crystal & method & remark & result \\
\hline
P-62m NaO(10-10) on Fm-3m LiI(100) & r²SCAN+rVV10 & - & work of separation 1.02 J m⁻²; shortest nearest-neighbor distance across the interface 1.85 Å; interface dipole Δ -1.87 eV \\
body-centered tetragonal In (001)/rock-salt HgPo (100) & r²SCAN+rVV10 & - & work of separation 0.89 J m⁻²; shortest nearest-neighbor distance across the interface 3.05 Å; contact potential difference Φ(In) − Φ(HgPo) -0.78 eV \\
Co(0001) on WO3(−101) (monoclinic tungsten trioxide structure) & r²SCAN+rVV10 & this method failed a lab check: a work of adhesion's change between two substrates & work of separation 0.98 J m⁻²; work of adhesion (lesser of the work of separation and twice the metal surface energy) 0.98 J m⁻²; Young's contact angle 128 deg \\
cubic AlAs (110)/tetragonal CuInS$_{2}$ (110), lattice match 3 & r²SCAN+rVV10 & - & work of separation 0.75 J m⁻²; distance between the closest film and substrate atoms 2.27 Å; interface dipole Δ -0.10 eV \\
I-42d AgAlTe2(110) on P63/mmc MoSe2(0001) & r²SCAN+rVV10 & - & work of separation 0.21 J m⁻²; shortest nearest-neighbor distance across the interface 3.48 Å; interface dipole Δ -0.09 eV \\
cubic ZnS (100)/orthorhombic BaTiO$_{3}$ (010) & r²SCAN+rVV10 & - & work of separation 1.42 J m⁻²; shortest nearest-neighbor distance across the interface 1.96 Å; interface dipole Δ 2.69 eV \\
cubic GeTe (100)/tetragonal ZnF$_{2}$ (100) & r²SCAN+rVV10 & - & work of separation 0.25 J m⁻²; shortest nearest-neighbor distance across the interface 2.97 Å; interface dipole Δ -0.34 eV \\
Fm-3m Al(110) on P-1 Te3SeO8(001) & r²SCAN+rVV10 & this method failed a lab check: work of separation & work of separation 0.67 J m⁻² \\
bilayer LuCl(OH)2 & r²SCAN+rVV10 & - & work of separation 0.78 J m⁻²; shear stiffness K$_{s}$ 45.7 GPa/nm; gap between the layers' outermost nuclei 0.936 Å \\
NaCl-type ThGe (100)/trigonal CaMg$_{2}$Sb$_{2}$ (10$\bar{1}$1) & r²SCAN+rVV10 & this method failed a lab check: work of separation & work of separation 0.80 J m⁻² \\
MAX-phase Ti$_{2}$AlN (0001)/hexagonal SrTa$_{4}$O$_{11}$ (11$\bar{2}$0) & r²SCAN+rVV10 & this method failed a lab check: work of separation & work of separation 2.56 J m⁻² \\
hexagonal V$_{2}$AlC (0001)/monoclinic Nb$_{2}$Se$_{3}$ (10$\bar{1}$) & r²SCAN+rVV10 & - & work of separation 2.49 J m⁻²; shortest nearest-neighbor distance across the interface 2.38 Å; contact potential difference Φ(V$_{2}$AlC) − Φ(Nb$_{2}$Se$_{3}$) 0.12 eV \\